Calculated properties

YNiZn11 in P-1 was studied in HISS, where its density of electronic states g(E) within roughly 0.4 eV on either side of the Fermi level equals 0.283 states/eV per atom.
Within r2SCAN, a neutral S monovacancy (VS) (site 4 of 5) in a sheet of Mo3S5Te (27-atom cell, chemical potentials of the pure elements) (remark: doubtful: it includes the strain energy of another functional's geometry) is found to have an E_form of 2.69 eV.
Within r2SCAN, a substitutional Ru impurity at the Ir site (RuIr) in CaIr2Ge2 in I4/mmm (1/10 substitution) is found to have a density of electronic states g(E) within roughly 0.4 eV on either side of the Fermi level of 0.292 states/eV per atom.
TiTaW2 in P4mm was studied in r²SCAN+SOC, where its density of electronic states g(E) within roughly 0.4 eV on either side of the Fermi level equals 1.038 states/eV per atom.